When a Ga atom (neighbours O at 1.89, 1.89, 1.97 and 2.01 Å; H at 1.62 Å; nearest metal Zn at 2.93 Å; 1.62 Å from the defect) at interstitial H (charge -1; as H on metal; nearest metals Ga at 1.6 Å, Zn at 2.4 Å, Zn at 2.4 Å, Zn at 2.8 Å and In at 3.0 Å) in low-density amorphous InGaZnO₄ (5.24 g/cm³) is calculated with HSE06 on r2SCAN geometries (remark: such values missed their lab check; a learned potential made the glass; usually not the lowest form at this charge), the ⁷¹Ga QCC (C_Q) is -22.9 MHz and the η (EFG) is 0.61.